First-principles data

PBEsol on HSE06 geometries predicts that C on the O site (C_O) in rutile SnO2 (P4_2/mnm) (charge +3, spin 1/2, about C1 symmetry, nucleus: Sn with 6 O at 1.98 to 2.29 Å, 3.16 Å from the atom with the most spin) (remark: this charge is never the stable one; a lower, rearranged state exists; the isotropic part lacks core polarization) has an a_iso(¹¹⁹Sn) of -95.2 MHz and an anisotropic ¹¹⁹Sn hyperfine coupling constant b (A∥ = a + 2b) of -6.88 MHz.

PBEsol on HSE06 geometries gives a Sn–Lu defect pair (Sn_Hf–Lu_Hf) in baddeleyite-type HfO2 (charge +1, spin 1, about C1 symmetry, nucleus: Sn with 6 O at 2.00 to 2.14 Å, part of the defect, 4.49 Å from the atom with the most spin) (remark: the isotropic part lacks core polarization) an a_iso(¹¹⁹Sn) of 47.9 MHz and an anisotropic ¹¹⁹Sn hyperfine coupling constant b (A∥ = a + 2b) of 1.53 MHz.